- Pd₆Ba₂BAs [C2/m]: DFT-LDA electronic density of states near the Fermi level (within about 0.4 eV) 0.511 states/eV per atom
- AgLaMg₂ [F4̄3m], neutral vacancy on the Mg sublattice (next to 4 Ag and 4 Mg), 64-atom host supercell: r²SCAN+SOC electronic density of states near the Fermi level (within about 0.4 eV) 0.608 states/eV per atom
- cubic perovskite SrFeO3 [Pm-3m], Mn substituting for Fe, 1 in 8: DFT (r2SCAN) electronic density of states near the Fermi level (within about 0.4 eV) 0.138 states/eV per atom, spin polarization near the Fermi level 22.71 %, net spin magnetisation per cell 30.72 Bohr magnetons, highest spin moment of any atom 3.419 Bohr magnetons
- Co₈Ta₃Ti [P4̄m2], neutral Ti-on-Ta antisite (next to 12 Co and 4 Ta), 24-atom host supercell: DFT (PBEsol) electronic density of states near the Fermi level (within about 0.4 eV) 1.409 states/eV per atom, spin polarization near the Fermi level -11.77 %, net spin magnetisation per cell 5.235 Bohr magnetons, highest spin moment of any atom 0.381 Bohr magnetons
- PtAgCu6 [P4/mmm], Li substituting for Ag, 1 in 4: hybrid DFT (HSE06) electronic density of states near the Fermi level (within about 0.4 eV) 0.188 states/eV per atom
- Sn₃ZrS₅Te₃ [P3m1], I at the S position (site 1 of 5), substituted fraction x = 1/15: rVV10 electronic density of states near the Fermi level (within about 0.4 eV) 0.374 states/eV per atom
- A15 V₃Sb, Ga at the Sb position, substituted fraction x = 1/8: hybrid DFT (HSE06) electronic density of states near the Fermi level (within about 0.4 eV) 0.496 states/eV per atom
- VTi₂HfSi₈ [P1], neutral vacancy on the Ti sublattice (site 2 of 2), 36-atom host supercell: hybrid DFT (HSE06) electronic density of states near the Fermi level (within about 0.4 eV) 0.237 states/eV per atom
- BaZn2GeSi [I4mm]: hybrid DFT (HSE06) electronic density of states near the Fermi level (within about 0.4 eV) 0.140 states/eV per atom
- ScPd14Ag [P4/mmm]: DFT (PBEsol) electronic density of states near the Fermi level (within about 0.4 eV) 1.213 states/eV per atom
- AgAuMg₂ [Fm3̄m], Cd at the Au position, substituted fraction x = 1/16: r²SCAN+D3(BJ) electronic density of states near the Fermi level (within about 0.4 eV) 0.263 states/eV per atom
- Ta3Nb5As3P5 [Cm]: DFT (PBEsol) electronic density of states near the Fermi level (within about 0.4 eV) 0.226 states/eV per atom